When CSi3Ge4 in No. 160 is calculated with LAK, the density of states within about 0.2 eV of the Fermi energy is 0.040 states/eV per atom.